Simulation summary

With r²SCAN, we obtain for a substitutional scandium impurity at the indium site (Sc_In) (site 2 of 2) in trigonal La9In3O2 [#164] (1 of 6 replaced) a lattice constant a of 7.240 angstrom, a c-axis length of 8.942 angstrom, a mean dopant–neighbour distance over the 12 closest atoms of 3.642 angstrom and a per-atom volume change ΔV/V_0 of 1.098 %.